intermetallic Nb2Ir3Ru3 in No. 164, superlattice, 2/2 stacking by DFT (PBEsol) => mean density of states in a window of roughly ±0.4 eV centred on EF 0.960 states/eV per atom, G_VRH 161.6 GPa, Young's modulus (Voigt–Reuss–Hill average) 414.5 GPa, ν (Hill average) 0.282, longitudinal acoustic velocity (polycrystalline average) 5.902 km/s, S-wave velocity of the polycrystalline material 3.250 km/s
yttrium ruthenium zinc boride Y2RuZnB in No. 123 by hybrid DFT (HSE06) (remark: doubtful: it includes the strain energy of another functional's geometry) => enthalpy of formation -0.37 eV/atom
TaS2, sheet, two layers, turned 180°, S over S by r²SCAN+D3(BJ) => mean density of states in a window of roughly ±0.2 eV centred on EF 0.759 states/eV per atom, binding energy per unit area between the two layers 0.289 J/m2
ScCuSi in P63/mmc by optB88-vdW => mean density of states in a window of roughly ±0.4 eV centred on EF 0.480 states/eV per atom
intermetallic Pt2AgGa in No. 123 by WC (remark: doubtful: it includes the strain energy of another functional's geometry) => enthalpy of formation -0.40 eV/atom
hafnium tantalum niobium silicide Hf2TaNbSi2 in No. 28, superlattice, 2/2 stacking by DFT (r2SCAN) => average distance from Nb to its 15 nearest neighbors 3.089 Å
intermetallic Ti2Fe3Pt3 in No. 47 by MACE-MPA-0 (machine-learned potential) => bulk modulus 201 GPa
scandium selenide Sc2Se3, two-dimensional crystal, bilayer, one layer rotated by 180°, Se over deeper-lying Se by HSE06+D3 => a 3.859 Å, average nearest-neighbor distance 2.646 Å, thickness excluding van der Waals radii 15.76 Å, distance between the centres of the two layers 9.537 Å
Ca2Al4SnGe in Cmmm by DFT (PBEsol) => mean density of states in a window of roughly ±0.4 eV centred on EF 0.428 states/eV per atom
Te2As2S, two-dimensional crystal by rVV10 => conduction band minimum below the vacuum level 4.28 eV
intermetallic Y2AuMg in No. 225 by MS-PBEl => mean density of states in a window of roughly ±0.4 eV centred on EF 0.775 states/eV per atom
intermetallic FeCo4ZnGa2 in No. 123 by SevenNet-l3i5 (machine-learned potential) => G_VRH 52.85 GPa, Young's modulus (Voigt–Reuss–Hill average) 144.2 GPa, elastic tensor component C11 290.7 GPa, elastic tensor component C12 82.90 GPa, elastic tensor component C13 162.4 GPa, elastic tensor component C33 204.1 GPa
intermetallic Ca2Pd2In in No. 71 by DFT (r2SCAN) => mean density of states in a window of roughly ±0.4 eV centred on EF 0.514 states/eV per atom
intermetallic Pt2Ni in No. 139 by DFT (r2SCAN) => enthalpy of formation -0.12 eV/atom
ordered Ta1.5Nb1.5Pt in No. 148, superlattice, 2/2 stacking by DFT (r2SCAN) => volume per atom 17.2 A^3/atom
Pb3S2I2 in No. 12 by DFT (r2SCAN) => average distance from S to its 5 nearest neighbors 2.920 Å